crystal	space group	theory	result
NaMo3Se3	P6_3/m, no. 176	DFT (r2SCAN)	formation energy -0.76 eV per atom
Sc3AuAl3Si2	P-62m	DFT (r2SCAN)	states at the Fermi level per eV per atom of its element (Sc 3d) 0.95; states at the Fermi level per eV per atom of its element (Au 5d) 0.17; states at the Fermi level per eV per atom of its element (Al 3p) 0.27; states at the Fermi level per eV per atom of its element (Si 3p) 0.21